First-principles data

| Formula | Space group | System | Theory | Result |
|---|---|---|---|---|
| Cs2HgO2 | I4/mmm | carriers: electrons | PBEsol, with HSE06's band energies | electron mobility from full matrix elements, along the best axis 10 cm²/(V s); electron mobility in the basal plane, where the crystal is tetragonal, trigonal or hexagonal 5 cm²/(V s); electron mobility along c, where the crystal is tetragonal, trigonal or hexagonal 10 cm²/(V s); weighted electron mobility, the mobility times the density-of-states mass to the power 3/2 32 cm²/(V s); momentum relaxation time of electrons 4 fs; size of the Seebeck coefficient with 10¹⁸ electrons per cm³, by that model 590 μV/K |
| 2H-PbI2 | - | carriers: electrons | PBEsol, with HSE06's band energies | electron mobility from full matrix elements, along the best axis 61 cm²/(V s); electron mobility in the basal plane 61 cm²/(V s); electron mobility along c, where the crystal is tetragonal, trigonal or hexagonal 27 cm²/(V s); weighted electron mobility, the mobility times the density-of-states mass to the power 3/2 14 cm²/(V s); momentum relaxation time of electrons 10 fs; size of the Seebeck coefficient with 10¹⁸ electrons per cm³, by that model 390 μV/K |
| CuAu-ordered CuGaS2 | P-4m2 | carriers: electrons | PBEsol, with HSE06's band energies | electron mobility from full matrix elements, along the best axis 910 cm²/(V s); electron mobility in the basal plane, where the crystal is tetragonal, trigonal or hexagonal 860 cm²/(V s); electron mobility along c 910 cm²/(V s); weighted electron mobility, the mobility times the density-of-states mass to the power 3/2 79 cm²/(V s); momentum relaxation time of electrons 110 fs; size of the Seebeck coefficient with 10¹⁸ electrons per cm³, by that model 250 μV/K |
| Ca4CdO5 | I4/m | carriers: electrons | PBEsol, with HSE06's band energies | electron mobility from full matrix elements, along the best axis 120 cm²/(V s); electron mobility in the basal plane, where the crystal is tetragonal, trigonal or hexagonal 120 cm²/(V s); electron mobility along c, where the crystal is tetragonal, trigonal or hexagonal 120 cm²/(V s); weighted electron mobility, the mobility times the density-of-states mass to the power 3/2 32 cm²/(V s); momentum relaxation time of electrons 29 fs; size of the Seebeck coefficient with 10¹⁸ electrons per cm³, by that model 330 μV/K |
| NaLi2Sb | Fm-3m | carriers: electrons | PBEsol, with HSE06's band energies | electron mobility from full matrix elements, along the best axis 210 cm²/(V s); weighted electron mobility, the mobility times the density-of-states mass to the power 3/2 95 cm²/(V s); momentum relaxation time of electrons 33 fs; size of the Seebeck coefficient with 10¹⁸ electrons per cm³, by that model 390 μV/K; acoustic phonons' share of the electrons' resistance, to the nearest 5% 0.0 %; electrons' density-of-states mass on HSE06's bands 0.59 mₑ |
| 2H-LiTaSe2 | P63/mmc | carriers: electrons | PBEsol, with HSE06's band energies | electron mobility from full matrix elements, along the best axis 200 cm²/(V s); electron mobility in the basal plane, where the crystal is tetragonal, trigonal or hexagonal 160 cm²/(V s); electron mobility along c, where the crystal is tetragonal, trigonal or hexagonal 200 cm²/(V s); weighted electron mobility 320 cm²/(V s); momentum relaxation time of electrons 46 fs; size of the Seebeck coefficient with 10¹⁸ electrons per cm³, by that model 490 μV/K |
| LiSmSe2 | R-3m | carriers: both | PBEsol, with HSE06's band energies | electron mobility from full matrix elements, along the best axis 82 cm²/(V s); electron mobility in the basal plane, where the crystal is tetragonal, trigonal or hexagonal 82 cm²/(V s); electron mobility along c, where the crystal is tetragonal, trigonal or hexagonal 68 cm²/(V s); weighted electron mobility, the mobility times the density-of-states mass to the power 3/2 81 cm²/(V s); momentum relaxation time of electrons 18 fs; size of the Seebeck coefficient with 10¹⁸ electrons per cm³, by that model 460 μV/K |
| Cd2SiO4 | I-42m | carriers: electrons | PBEsol, with HSE06's band energies | electron mobility from full matrix elements, along the best axis 66 cm²/(V s); electron mobility in the basal plane, where the crystal is tetragonal, trigonal or hexagonal 66 cm²/(V s); electron mobility along c, where the crystal is tetragonal, trigonal or hexagonal 65 cm²/(V s); weighted electron mobility, the mobility times the density-of-states mass to the power 3/2 15 cm²/(V s); momentum relaxation time of electrons 14 fs; acoustic phonons' share of the electrons' resistance, to the nearest 5% 10 % |
| CsLuO2 | P63/mmc | carriers: electrons | PBEsol, with HSE06's band energies | electron mobility from full matrix elements, along the best axis 67 cm²/(V s); electron mobility in the basal plane, where the crystal is tetragonal, trigonal or hexagonal 67 cm²/(V s); electron mobility along c, where the crystal is tetragonal, trigonal or hexagonal 32 cm²/(V s); weighted electron mobility, the mobility times the density-of-states mass to the power 3/2 67 cm²/(V s); momentum relaxation time of electrons 14 fs; size of the Seebeck coefficient with 10¹⁸ electrons per cm³, by that model 450 μV/K |
| BeNH | P4/nmm | carriers: electrons | PBEsol, with HSE06's band energies | electron mobility from full matrix elements, along the best axis 640 cm²/(V s); electron mobility in the basal plane, where the crystal is tetragonal, trigonal or hexagonal 640 cm²/(V s); electron mobility along c, where the crystal is tetragonal, trigonal or hexagonal 200 cm²/(V s); weighted electron mobility, the mobility times the density-of-states mass to the power 3/2 200 cm²/(V s); momentum relaxation time of electrons 150 fs; size of the Seebeck coefficient with 10¹⁸ electrons per cm³, by that model 370 μV/K |